Computed values

r²SCAN predicts that a neutral Si vacancy (VSi) (site 7 of 8) in HfTi2NbSi8 [Pm] (vs. pure elements, 24 atoms/cell) has a formation enthalpy of 1.04 eV.
rev-vdW-DF2 predicts that a neutral W-on-S antisite in WSSe [P-6m2] (24-atom cell, from the pure elements) has a formation enthalpy of 6.42 eV.
rev-vdW-DF2 gives a neutral W-on-Se antisite (WSe) (site 1 of 3) in ordered W0.75Mo0.25Se1.5Te0.5 [P-6m2] (vs. pure elements, 36 atoms/cell) a formation enthalpy of 5.57 eV.
GGA-PBEsol gives a neutral Ta vacancy (VTa) in TaSi3C4 [P3m1] (vs. pure elements, 32 atoms/cell) a formation enthalpy of 3.41 eV.
PET-OMat-S (machine-learned potential) predicts that a neutral W-on-Hf antisite (WHf) (site 1 of 2) in Hf2Nb3WN6 [P3m1] (vs. pure elements, 48 atoms/cell) has a formation enthalpy of 3.07 eV.
PET-OMAD-S (machine-learned potential) gives a neutral Ge vacancy (site 4 of 4) in Ti9WGe6 [Amm2] (32-atom cell, from the pure elements) a formation enthalpy of 3.48 eV.
PBE+rVV10L gives a neutral Os vacancy (VOs) in OsPt4 [R-3m] (Pt-rich environment, 35 atoms per supercell) (remark: doubtful: it includes the strain energy of another functional's geometry) a formation enthalpy of 1.29 eV.
GGA-PBEsol predicts that a neutral Al vacancy (VAl) (4-fold site) in GaAlO3 [Cm] (vs. pure elements, 30 atoms/cell) has a formation enthalpy of 12.39 eV.
MACE-MPA-0 (machine-learned potential) gives a neutral Al vacancy (VAl) (site 3 of 3) in InGa2Al3N6 [P3m1] (vs. pure elements, 36 atoms/cell) a formation enthalpy of 8.22 eV.
GGA-PBE gives a neutral Sn vacancy (VSn) in Pb2SnS2Se [P3m1] (+1% biaxial (0001) strain, 24-atom supercell, elemental reference states) a formation enthalpy of 1.64 eV.
GGA-PBEsol gives a neutral Ba vacancy (VBa) in Ba4As3 [I-43d] (As-rich environment, 28 atoms per supercell) a formation enthalpy of 1.83 eV.
Experiment gives Si (Fd-3m) a vacancy formation energy of 3.6 eV (error 0.5 eV). spline MEAM (force field) predicts that a neutral Si vacancy in Si [I41/amd] (under -0.8% of biaxial strain in the (001) plane, 32-atom cell, from the pure elements) has a formation enthalpy of 3.49 eV.
PBEsol+D3(BJ) gives a neutral H interstitial in BiF5 [I4/m] (24-atom cell, Bi-rich) (remark: doubtful: it includes the strain energy of another functional's geometry) a formation enthalpy of -2.09 eV.
r²SCAN gives a neutral Hf vacancy (VHf) (next to 4 C and 2 N) in Hf2CN [P4/mmm] (vs. pure elements, 32 atoms/cell) (remark: doubtful: it includes the strain energy of another functional's geometry) a formation enthalpy of 5.84 eV.
GGA-PBEsol gives a neutral N vacancy (VN) (site 1 of 3) in Ga5AlN6 [P31m] (vs. pure elements, 36 atoms/cell) a formation enthalpy of 4.00 eV.
PET-OMat-S (machine-learned potential) predicts that a neutral Ga vacancy in rhombohedral LaGaO3 [R-3c] (30-atom cell, from the pure elements) has a formation enthalpy of 8.15 eV.
GGA-PBE gives a neutral Li-on-Ag antisite (LiAg) in Li2AgIn2 [R3m] (vs. pure elements, 35 atoms/cell) a formation enthalpy of -0.33 eV.
GGA-PBEsol predicts that a neutral Fe vacancy (VFe) in CoFe [P4/mmm] ((001) biaxial strain ε = -3.6%, 32-atom cell, Co-rich limit) has a formation enthalpy of 1.61 eV.
r²SCAN predicts that a neutral Ru-on-Ta antisite in Ti2TaNbRu4 [R-3m] (32-atom cell, from the pure elements) has a formation enthalpy of 1.05 eV.
GGA-PBEsol predicts that a neutral H interstitial (H_i) in rutile chromium(IV) oxide (Cr-rich environment, 24 atoms per supercell) has a formation enthalpy of -0.72 eV.
GGA-PBEsol predicts that a neutral Sc-on-In antisite in ScInN2 [R-3m] (28-atom cell, from the pure elements) has a formation enthalpy of -4.38 eV.
GGA-PBE gives a neutral Sn vacancy in TaSi3C3Sn [Pmm2] (32-atom cell, from the pure elements) a formation enthalpy of 2.69 eV.
SevenNet-l3i5 (machine-learned potential) gives a neutral F vacancy (site 1 of 3) in alpha-CaAlF5 [C2/c] (28-atom cell, from the pure elements) a formation enthalpy of 6.03 eV.
PET-MAD-S 1.6 (machine-learned potential) gives a neutral Ge-on-Si antisite (GeSi) in GeSiCSn [R3m] (28-atom supercell, -2% in-plane biaxial strain, (0001)-oriented in the ordered crystal's frame, pure-element reservoirs) a formation enthalpy of 0.44 eV.